Simulation summary

Ba3Fe2TiO9 (No. 186), at 600 K | r²SCAN+U | cubic anharmonic force as a percentage of the harmonic force at classical thermal displacements: 22 | % of heat-carrying phonon scattering from 4ph processes: 10 | tunnelling contribution as a percentage of thermal conductivity: 37
SrCaAgBi (No. 216), free holes | HSE06 + spin-orbit coupling | Seebeck coefficient (1e+18 cm⁻³ doping, 900 K): -32 uV/K | Seebeck coefficient (1e+19 cm⁻³ doping, 900 K): -24 uV/K | Seebeck coefficient (1e+20 cm⁻³ doping, 900 K): 46 uV/K | Seebeck coefficient (1e+21 cm⁻³ doping, 900 K): 89 uV/K